Computed values

r2SCAN+rVV10 run on H-covered Si₀.₅Ge₀.₅(001)-2×1, coherently strained to Si (−2.0% in-plane strain), reaction H* + H* → H2(g) (recombinative desorption) at neighbouring atoms of two dimers in one row (Si-H and Ge-H), in-plane supercell area 2.36 nm² (remark: one random arrangement of the alloy) finished: d(H–H) at the TS (bond formed) = 0.78 Å, transition-state interatomic distance of the Si–H bond broken in the reaction = 2.37 Å, transition-state interatomic distance of the Ge–H bond broken in the reaction = 2.50 Å, minimum possible magnitude of the imaginary frequency at the saddle point = 93 cm-1
r2SCAN+rVV10 run on OH-terminated amorphous SiO₂ (4.1 OH nm⁻²), reaction O-H* + SiH(NMe2)3 → O-Si(NMe2)3* + H2 (first ligand exchange), A_cell = 1.45 nm² (remark: one patch of a glass that a learned potential made) finished: H-H distance at the transition state (a bond that the reaction forms) = 0.83 Å, TS bond length of the new Si-O bond = 2.37 Å, saddle-point distance R(O···H) of the bond broken in the reaction = 1.55 Å, saddle-point distance R(Si···H) of the bond broken in the reaction = 1.83 Å, lower limit on ν_i of the TS imaginary mode = 481 cm-1
r2SCAN+rVV10 run on otherwise H-terminated Ge(110), reaction SnH3* → SnH* + H2(g) (elimination from an adsorbed fragment; the group's H leaves with one of its own H atoms) at two bonded surface atoms (Ge-SnH3 and Ge-H), in-plane supercell area 1.36 nm² (remark: the surface rearranged as it relaxed) finished: d(H–H) at the TS (bond formed) = 1.31 Å, TS bond length of the shorter of the two Sn–H bonds that are cleaved = 1.85 Å, TS bond length of the longer of the two Sn–H bonds that are cleaved = 1.98 Å, minimum possible magnitude of the imaginary frequency at the saddle point = 968 cm-1
r2SCAN+rVV10 run on otherwise bare GaN(112̄0), reaction NH3(g) + H* → NH2* + H2(g) (exchange with a surface group; the molecule's H atom bonds to the surface group's H atom, and the rest of the molecule stays on the surface) at a surface Ga atom, in-plane supercell area 1.14 nm² (remark: the saddle covers only a later part of the step) finished: d(H–H) at the TS (bond formed) = 0.79 Å, transition-state interatomic distance of the N–H bond broken in the reaction = 2.02 Å, transition-state interatomic distance of the Ga–H bond broken in the reaction = 3.59 Å, minimum possible magnitude of the imaginary frequency at the saddle point = 139 cm-1
r2SCAN+rVV10 run on otherwise clean Si(001) surface in its 2×1 reconstruction under +3.0% in-plane strain, reaction H* + H* → H2(g) (recombinative desorption) at the two atoms of one dimer (Si-H and Si-H), in-plane supercell area 2.51 nm² finished: d(H–H) at the TS (bond formed) = 0.96 Å, TS bond length of the shorter of the two Si–H bonds that are cleaved = 1.68 Å, TS bond length of the longer of the two Si–H bonds that are cleaved = 2.07 Å, minimum possible magnitude of the imaginary frequency at the saddle point = 782 cm-1
r2SCAN+rVV10 run on 4H-SiC(112̄0) covered with H, reaction H* + H* → H2(g) (recombinative desorption) at two bonded surface atoms (Si-H and C-H), in-plane supercell area 1.07 nm² finished: d(H–H) at the TS (bond formed) = 0.92 Å, transition-state interatomic distance of the Si–H bond broken in the reaction = 1.77 Å, transition-state interatomic distance of the C–H bond broken in the reaction = 1.76 Å, minimum possible magnitude of the imaginary frequency at the saddle point = 977 cm-1
r2SCAN+rVV10 run on amorphous Si₃N₄ with 4.3×10¹⁴ cm⁻² NH₂ and 4.3×10¹⁴ cm⁻² NH, reaction N-H* + SiH2(NEt2)2 → N-SiH(NEt2)2* + H2 (SiH2(NEt2)2 = bis(diethylamino)silane), in-plane cell area 2.33 nm² (remark: one patch of a glass that a learned potential made; the slab has a lower form) finished: H-H separation at the saddle point (bond formed in the reaction) = 1.08 Å, d_TS(Si–N) of the bond formed in the reaction = 1.84 Å, N–H separation at the saddle point for the bond that breaks = 1.27 Å, Si–H separation at the saddle point for the bond that breaks = 1.80 Å, lower bound on the saddle-point imaginary frequency = 1231 cm-1